Computed values

Compound  System  Method  Remark  Result
one H sitting in an O vacancy of amorphous Sn-Zn oxide having Sn:Zn = 1:2  -  HSE06 (relaxed in HSE06)  a learned potential made the glass; not checked against measurements; the RPA puts such levels lower in energy; some of its traps are shallow in r2SCAN, and may ionise in a larger cell  site-to-site standard deviation of the +1/-1 thermodynamic transition level 0.34 eV; standard deviation of the (+1/-1) charge transition level over sites, after any downhill hop in each charge state 0.31 eV
β-PbF$_{2}$ (111) surface  reaction Pb* + TMEDA(g) → Pb(TMEDA)* (TMEDA = tetramethylethylenediamine) at a top Pb atom (originally bonded to 7 F), in-plane supercell area: 1.35 nm2  HSE06-D3(BJ)//r²SCAN+rVV10  not checked against measurements  energy of reaction for ligand uptake -1.14 eV
InAs(111)B-2×2 free of foreign adsorbates  reaction SiH4(g) → SiH3* + H* (dissociative adsorption) at two atoms of one trimer (bare As and bare As), 1.92 nm² simulation cell  RPBE//r²SCAN+rVV10  not checked against measurements  adsorption energy prior to reaction, negative for binding 0.19 eV
4-atom Zn cluster on α-cristobalite SiO$_{2}$(101) at 4.9 F nm⁻²  before reaction with the surface  r²SCAN+rVV10  this method missed its lab check; the flat form may be barely stable, or a saddle; the flat form isn't level  ΔE(upright or heaped − flat-lying) -0.58 eV
zinc-blende GaP  (Si$_{Ga}$–Te$_{P}$) defect complex, energetically preferred configuration in each charge state  DFT-HSE06  the pair may not be bound; not checked against measurements  minimum eigenvalue of the elastic dipole tensor P(q = +2), electron chemical potential at the VBM (positive for a defect that expands the host) 7.6 eV; second-largest principal value of the elastic dipole tensor P$_{ij}$ at q = +2 with the Fermi level at the valence band edge (positive sign for expansion) 7.6 eV; most positive principal value of the elastic dipole tensor for charge state +2, Fermi level pinned at the VBM (positive for an expansive defect) 8.8 eV
clean (110)-oriented GaSb surface  reaction H2O(g) → OH* + H* (dissociative adsorption; OH goes to the Ga atom and H to the Sb atom) at two bonded surface atoms (bare Ga and bare Sb), 1.58 nm² simulation cell  transition-state theory on RPBE//r²SCAN+rVV10  r2SCAN+rVV10 missed its lab check on barriers  log10 of the reaction rate per free site in s⁻¹ from the gas at 1 Torr and 400 °C -4.8; log10 of the reaction rate per free site in s⁻¹ from the gas at 1 Torr and 550 °C -3.4; log10 of the reaction rate per free site in s⁻¹ from the gas at 1 Torr and 700 °C -2.3; log k (base 10, s⁻¹) referenced to the adsorbed state, T = 400 °C 3.6; log k (base 10, s⁻¹) referenced to the adsorbed state, T = 550 °C 5.3
In-Ga-Zn oxide (amorphous, 3:2:1 metal atomic ratio)  In atom (bonded to 5 O; to 6 O without the defect; 3.51 Å from the defect) at an O vacancy (charge +2; the missing O was bonded to 2 In and 1 Ga; nearest metals Ga at 2.3 Å, In at 2.5 Å, In at 2.6 Å, Zn at 2.9 Å and In at 3.1 Å)  DFT-r2SCAN  such values missed their lab check, which had only other elements; a learned potential made the glass; the sign means little, as η is near 1  ¹¹⁵In quadrupolar coupling constant C_Q 211 MHz; electric-field-gradient (EFG) asymmetry η 0.93
In-Ga-Zn oxide (amorphous, 2:1:1 metal atomic ratio)  O atom (bonded to 2 In, 1 Ga and 1 Zn; 2.54 Å from the defect) at an O vacancy (charge 0; the missing O was bonded to 1 In and 2 Ga; nearest metals In at 1.6 Å, Ga at 1.7 Å, Ga at 2.2 Å, Zn at 3.4 Å and Zn at 3.5 Å)  LAK on r²SCAN geometries  such values missed their lab check; a learned potential made the glass  ¹⁷O QCC (C_Q) 2.22 MHz